Calculated properties

With GGA-PBE, we obtain for KNi$_2$PBr (I4mm) (at 3 GPa) a relative change in volume ΔV/V$_0$ of -6.208 %.
Calculations on B$_6$N$_5$P (P$\bar{6}$2m) (at 1.5 GPa) with rev-vdW-DF2 yield a relative change in volume ΔV/V$_0$ of -3.955 %.
With GGA-PBE, we obtain for Zr2InS3 (P-3m1) (at 1.5 GPa) a relative change in volume ΔV/V$_0$ of -3.409 %.
Calculations on RuAl$_2$ (I4/mmm) (at 15 GPa) with GGA-PBEsol yield a relative change in volume ΔV/V$_0$ of -6.905 %.